DFT results

At the DFT (LDA) level, ZrSn3S4Se4 in P3m1, trigonal (remark: doubtful) shows a hole mass (harmonic mean over directions) of 0.563 m_e. At the DFT-PBEsol level, CaAlAsO in P6_3mc, hexagonal shows a hole mass (harmonic mean over directions) of 0.324 m_e, a shear modulus (Hill average) of 42.95 GPa, a Young's modulus (Hill average) of 107.4 GPa, an elastic constant C11 of 141.0 GPa and an elastic constant C12 of 49.02 GPa. At the rMS-RPBEl level, BeGeN2 in I-42d shows a hole mass (harmonic mean over directions) of 0.534 m_e. According to DFT-PBEsol, Li9NSe3 in Pm-3m, cubic has a hole mass (harmonic mean over directions) of 0.705 m_e, a shear modulus (Hill average) of 35.30 GPa, a Young's modulus (Hill average) of 83.53 GPa, an elastic constant C11 of 83.08 GPa and an elastic constant C12 of 24.36 GPa. According to DFT-r2SCAN, ScVO4 in Cmcm (remark: doubtful) has a hole mass (harmonic mean over directions) of 2.094 m_e. At the MGGAC level, Mg2ThS4 in Cmmm, orthorhombic shows a hole mass (harmonic mean over directions) of 0.893 m_e. According to DFT-r2SCAN, AlPOS3 in P1, triclinic (remark: doubtful: two programs disagree under PBEsol) has a hole mass (harmonic mean over directions) of 1.519 m_e. According to DFT-r2SCAN, CuAl3N2S2 in P-4m2, tetragonal (remark: doubtful) has a hole mass (harmonic mean over directions) of 1.447 m_e.